Calculated properties

DFT-LDA run on orthorhombic InBiTe [Pnma] (remark: doubtful: it includes the strain energy of another functional's geometry) finished: enthalpy of formation = -0.2 eV atom⁻¹
r2SCAN+D3(BJ) run on rhombohedral Sr₂TeBr₂ [R3̄m], two-dimensional structure, 1 layer thick finished: enthalpy of formation = -2.3 eV atom⁻¹
rVV10 run on W2ReS3Se3 [Cm], sheet, 1 layer finished: enthalpy of formation = -0.4 eV atom⁻¹
r2SCAN+rVV10 run on WMo2STe5 [Cm] finished: enthalpy of formation = -0.3 eV atom⁻¹
r2SCAN+rVV10 run on Li2OsCl6 [R-3], sheet, 1 layer finished: enthalpy of formation = -1.3 eV atom⁻¹
WC run on triclinic bismuth tantalate (remark: doubtful: it includes the strain energy of another functional's geometry) finished: enthalpy of formation = -2.3 eV atom⁻¹
MACE-MPA-0 (machine-learned potential) run on hexagonal Mn₂Fe₅Co [P6̄m2] finished: enthalpy of formation = 0.1 eV atom⁻¹
r2SCAN meta-GGA run on orthorhombic ScAgTiSe₄ [Imma] finished: enthalpy of formation = -1.3 eV atom⁻¹
DFT-LDA run on Cu4Ni [I4/m] (remark: doubtful: it includes the strain energy of another functional's geometry) finished: enthalpy of formation = 0.0 eV atom⁻¹
r2SCAN+D3(BJ) run on Sb7PS12 [Pm] finished: enthalpy of formation = -0.3 eV atom⁻¹
BEEF-vdW run on tetragonal NiAu₄Cu₅ [P4/mmm] (remark: doubtful: it includes the strain energy of another functional's geometry) finished: enthalpy of formation = 0.0 eV atom⁻¹
DFT (PBEsol) run on orthorhombic Sn₃Ge₅C₂ [Imm2] finished: enthalpy of formation = 0.5 eV atom⁻¹
r2SCAN+rVV10 run on monoclinic MgCdHgTe₃ [Cm] (remark: doubtful: it includes the strain energy of another functional's geometry) finished: enthalpy of formation = -0.6 eV atom⁻¹
DFT (PBEsol) run on monoclinic RhPt₂Bi₄ [C2/m] finished: enthalpy of formation = -0.2 eV atom⁻¹
MACE-MPA-0 (machine-learned potential) run on tetragonal Mg₂PtSn [P4/mmm] finished: enthalpy of formation = -0.5 eV atom⁻¹
rev-vdW-DF2 run on monoclinic TiMoS₄ [Cm], two-dimensional structure, 1 layer thick finished: enthalpy of formation = -1.1 eV atom⁻¹